Computed values

α-cristobalite SiO2(101) with 4.9 single silanols per nm², band of the bend of OH bonded to Si (mixed with the motion of the slab's own bonds; Si-O stretch of OH bonded to Si; 2 modes per cell) at the reacting site before the step O-HfCl3* + H2O → O-HfCl2(OH)* + HCl (earlier: HfCl4 binds at O-H and loses Cl as HCl), 1.6 nm² cell / PBEsol (remark: not checked against measurements; less sure, as it couples to atoms that were held) / IR intensity per cell with the field normal to the surface 120 km/mol